compound; functional; remark; bond dissociation energy (BDE) at 0 K [eV]
the gas-phase dissociation Si(nPr)(OMe)3 → Si(nPr)(OMe)2 + OCH3; CCSD(T)//ωB97X-D3(BJ); not checked against measurements; 5.33